DFT results

Formula	Space group	Functional	Remark	N(E) within ~0.4 eV of E$_F$ [states/eV per atom]
Y$_2$BiPS$_2$	No. 115	r²SCAN+D3(BJ)-ATM	doubtful	0.044